r²SCAN predicts that In3AgP2Se2 [#115] has a theoretical band gap of 0.42 eV.
HSE06 predicts that HfHg3Se2Br6 [#14] has a theoretical band gap of 3.07 eV.
HSE06 gives Ga4AgCuPt2 [#6] (on the lattice of Pt2AgAuGa4) a theoretical band gap of 0.00 eV.
r²SCAN predicts that Ge4Si5C3 [#8] (at 4 GPa) has a theoretical band gap of 0.00 eV.
HISS predicts that C4H9NO4Se [#7] has a theoretical band gap of 5.77 eV.
SOGGA11-X gives ilmenite-type zinc metagermanate [#148] a theoretical band gap of 6.58 eV.
DD-RSH-CAM gives C28F14S2 [#2] a theoretical band gap of 3.51 eV.
GGA-PBEsol predicts that C6H12N4O8Sn [#2] has a theoretical band gap of 2.83 eV.
DD-PBE0+SOC gives Cu3K2RbSb2 [#166] a theoretical band gap of 1.89 eV.
HSE06 predicts that ZnMg2Se2Te [#119] (+2.25% shear strain between [100] and [001]) has a theoretical band gap of 2.49 eV.
HSEsol gives ScAgSeS [#160] a theoretical band gap of 2.04 eV.
Experimentally, unstrained La2NiO4 (K2NiF4 type, I4/mmm) has a band gap of 4.0 eV. PBEsol+DMFT predicts that La2NiO4 [I4/mmm] (+3% uniaxial strain along [001]) (remark: not the ground state) has a theoretical band gap of 0.67 eV.
r²SCAN gives NiRh5 [#123] a theoretical band gap of 0.00 eV.
HSE06 predicts that Al3InAs2P2 [#156] (-1.5% uniaxial strain along [11-20], other dimensions held) has a theoretical band gap of 2.14 eV.
TPSSh gives NaRb4I5 [#71] a theoretical band gap of 4.77 eV.
GGA-PBEsol predicts that K3CrO8 [I-42m] has a theoretical band gap of 1.57 eV.